| Crystal | Symmetry | System | Theory | Remark | Initial-state shift in Hf 4f core-electron binding energy (ΔCEBE) from its perfect-crystal value, for a single atom 2.6 Å from the defect center [eV] |
|---|---|---|---|---|---|
| HZO | Pc | La–N defect pair (La_{Hf}–N_{O}), polar orthorhombic, layer-by-layer Hf/Zr ordering on (001), defect charge +2, O site (nearest neighbors: 2 Hf at 2.12–2.24 Å, 2 Zr at 2.15–2.26 Å) | r²SCAN | such values missed their lab check, which had only other elements; the frozen core may make Hf's shifts 10 to 20% too large | 0.07 |